Simulation summary

HgCd₃Te₄ (P4̄3m) was studied in r2SCAN, where its net magnetic moment μ equals 0.00 Bohr magnetons per atom.
Within r2SCAN, Hf₆Ni₁₆Ge₇ (Fm3̄m) is found to have an enthalpy of formation of -0.60 eV/atom.